{"formula": "RbKMgF₄", "sg": "R3m", "xc": "PBE0", "mean atomic volume [Å³ per atom]": 20}
{"formula": "Mg₂BeP₂", "sg": "I4̄2d", "xc": "HSE06 hybrid DFT", "enthalpy of formation [eV atom⁻¹]": -0.6}
{"formula": "RbTl3PbTe3", "sg": "C2/m", "xc": "HSE06 hybrid DFT", "calculated minimum direct band gap [eV]": 1.04}
{"formula": "Cs2TlAgCl6", "sg": "Fm-3m", "xc": "r2SCAN meta-GGA", "incompressibility [GPa]": 31}
{"formula": "GdNiPb", "sg": "Pnma", "xc": "r2SCAN meta-GGA", "modulus of rigidity (G) [GPa]": 36, "Young's modulus [GPa]": 95}
{"formula": "Ca₂Ni₃Be", "sg": "R3̄m", "xc": "r2SCAN meta-GGA", "mean atomic volume [Å³ per atom]": 15}
{"formula": "Ba₃SnI₂", "sg": "C2/m", "xc": "r²SCAN+rVV10", "net magnetic moment μ [μB per atom]": 0.0}
{"formula": "ordered K₀.₅Na₀.₅CrF₃", "sg": "Pc", "xc": "GGA-PBE", "enthalpy of formation [eV atom⁻¹]": -2.4}
{"formula": "FeBeB", "sg": "P6̄2m", "xc": "r2SCAN meta-GGA", "modulus of rigidity (G) [GPa]": 185, "Young's modulus [GPa]": 431}
{"formula": "TlCu2S2", "sg": "I4/mmm", "case": "no spin", "xc": "r2SCAN meta-GGA", "density ρ [g/cm³]": 6.83, "cohesive energy (E_coh) [eV atom⁻¹]": 3.51, "DOS(E_F) [per eV per atom]": 0.511}
{"formula": "SrPdSn", "sg": "Pnma", "xc": "r2SCAN meta-GGA", "enthalpy of formation [eV atom⁻¹]": -0.8}
{"formula": "NaYbS₂", "sg": "R3̄m", "xc": "r2SCAN meta-GGA", "incompressibility [GPa]": 48}
{"formula": "CsLuO₂", "sg": "P4/nmm", "xc": "r²SCANh", "calculated minimum direct band gap [eV]": 4.21, "density ρ [g/cm³]": 6.77, "ΔE vs. competing phases [meV per atom]": 30, "measured": "CsLuO2 (phase not stated): density 7.8 g/cm³"}
{"formula": "LiMgGaH₆", "sg": "C2", "xc": "GGA-PBEsol", "mean atomic volume [Å³ per atom]": 10}
{"formula": "NaOCN", "sg": "Ima2", "xc": "GGA-PBE", "density ρ [g/cm³]": 1.86, "ΔE vs. competing phases [meV per atom]": 60, "cohesive energy (E_coh) [eV atom⁻¹]": 5.24}
{"formula": "TlBiPo2", "sg": "Fd-3m", "xc": "r²SCAN+rVV10", "modulus of rigidity (G) [GPa]": 20, "Young's modulus [GPa]": 50}
{"formula": "Zr₂TcAl₃", "sg": "P6₃/mmc", "xc": "r2SCAN meta-GGA", "density ρ [g/cm³]": 5.75, "ΔE vs. competing phases [meV per atom]": -26, "cohesive energy (E_coh) [eV atom⁻¹]": 5.34, "DOS(E_F) [per eV per atom]": 0.53}
{"formula": "Eu₂AlF₇", "sg": "C2/m", "xc": "GGA-PBE", "site magnetic moment (max.) [μB]": 6.72, "magnetic polarization J [T]": 1.11, "energy gain of the FM state over the most stable alternative spin configuration [meV per magnetic atom]": 0.0}
{"formula": "LiBeN", "sg": "Pnma", "xc": "HSE06 hybrid DFT", "calculated minimum direct band gap [eV]": 2.97}
{"formula": "Rb₂AgFeCl₆", "sg": "C2/m", "xc": "r²SCAN+rVV10", "enthalpy of formation [eV atom⁻¹]": -1.6}
{"formula": "TlIn5S8", "sg": "C2/m", "xc": "r2SCAN meta-GGA", "net magnetic moment μ [μB per atom]": 0.0}
{"formula": "Na2BaSi2N4", "sg": "C2", "xc": "HSE06 hybrid DFT", "enthalpy of formation [eV atom⁻¹]": -0.9}
{"formula": "RbLaO₂", "sg": "P6₃/mmc", "xc": "GGA-PBE", "enthalpy of formation [eV atom⁻¹]": -2.6}
{"formula": "Rb2SiSeS2", "sg": "C2/m", "xc": "r²SCAN+rVV10", "calculated minimum direct band gap [eV]": 3.04}
{"formula": "K2WTcO6", "sg": "Fm-3m", "xc": "r²SCAN+rVV10", "site magnetic moment (max.) [μB]": 1.38, "magnetic polarization J [T]": 0.00, "absolute spin polarisation at the Fermi level [%]": 0.0, "energy gain of the FM state over the most stable alternative spin configuration [meV per magnetic atom]": -209.6}
{"formula": "Sc₆RhTe₂", "sg": "P6̄2m", "xc": "r2SCAN meta-GGA", "enthalpy of formation [eV atom⁻¹]": -0.9}
{"formula": "LiMnGeF7", "sg": "P-3", "xc": "r²SCAN+rVV10", "net magnetic moment μ [μB per atom]": 0.0}
{"formula": "cubic Li₃Sb", "xc": "r²SCAN+rVV10", "net magnetic moment μ [μB per atom]": 0.0}
{"formula": "ferroelectric KH₂PO₄", "xc": "HSE06 hybrid DFT", "calculated minimum direct band gap [eV]": 7.25, "density ρ [g/cm³]": 2.25, "ΔE vs. competing phases [meV per atom]": -18, "measured": "KH2PO4 (I-42d): band gap 7.0 eV (298 K), density 2.338 g/cm³ (298 K)"}
{"formula": "CoFeO(PO4)", "sg": "Pnma", "xc": "r²SCAN+U", "largest altermagnetic band splitting [eV]": 0.14, "average altermagnetic spin splitting [eV]": 0.016, "energy of the lowest non-altermagnetic order relative to the lowest altermagnetic order [meV per magnetic atom]": 9.2}
{"formula": "Au₃SBr", "sg": "R3m", "xc": "vdW-DF3-opt2", "enthalpy of formation [eV atom⁻¹]": 0.1}
{"formula": "KCoO₃", "sg": "Pm3̄m", "xc": "r2SCAN meta-GGA", "site magnetic moment (max.) [μB]": 2.37, "magnetic polarization J [T]": 0.87, "absolute spin polarisation at the Fermi level [%]": 61, "energy gain of the FM state over the most stable alternative spin configuration [meV per magnetic atom]": 212.6}